When Al2BP3 [P3m1] (+1% uniaxial strain along [0001]) is calculated with HSE, the calculated smallest direct gap is 2.147 eV.